DFT results

With transition-state theory with Eckart tunneling on ωB97M-V//ωB97X-D3(BJ), we obtain for the exchange reaction Ti(CH3)Cl3(g) + Zn(C2H5)2(g) → Ti(C2H5)(CH3)Cl2(g) + Zn(C2H5)Cl(g) (remark: not checked against measurements; part of the path wasn't followed, so the barrier may be higher; overstated, as the saddle lies below the reactants) a log10 of the rate constant in cm³ molecule⁻¹ s⁻¹ (100 °C, high-pressure limit) of -16.9, a log10 of the rate constant in cm³ molecule⁻¹ s⁻¹ (200 °C, high-pressure limit) of -16.8, a log10 of the rate constant in cm³ molecule⁻¹ s⁻¹ (300 °C, high-pressure limit) of -16.6 and a log10 of the rate constant in cm³ molecule⁻¹ s⁻¹ (400 °C, high-pressure limit) of -16.5.
With RPBE on rescaled r2SCAN geometries, we obtain for a suspended 0.92 nm diameter [110]-oriented nanowire of triniobium aluminide in Pm-3n, #223 (28 atoms per unit cell, composition Al7Nb21) (remark: not checked against measurements) an excess energy over the bulk crystal (0 K) of 0.976 eV/atom and an excess energy per nominal surface area (0 K) of 2.02 J/m².
Calculations on AlP (F-43m) with Be on 1.56% of the Al sites (3.8×10²⁰ cm⁻³) (periodic array of neutral dopants, at the undoped r2SCAN lattice, no spin-orbit coupling) with DFT-r2SCAN (remark: not checked against measurements) yield a calculated band gap of the undoped host of 1.933 eV.
Calculations on the reaction Ru(CH2CHCHCH2)(PhEt)* + O* → Ru(PhEt)* + CH2CHCHCH2O* on Ru(0001) (PhEt: ethylbenzene) with r2SCAN+rVV10//rev-vdW-DF2 (remark: this method puts whole depositions too far uphill; a bond is so stretched that an adsorbate may be little more than its pieces) yield a reaction energy (each species adsorbed separately) of 0.36 eV.